DFT results

When a neutral Hf vacancy in HfAlC2 in P4/mmm (32-atom cell, from the pure elements) is calculated with PBEsol, the E_form is 8.47 eV.

When a neutral Y-on-Pt antisite in YPt2Ni3 in P6/mmm (36-atom cell, from the pure elements) is calculated with r2SCAN (remark: doubtful), the E_form is 0.97 eV.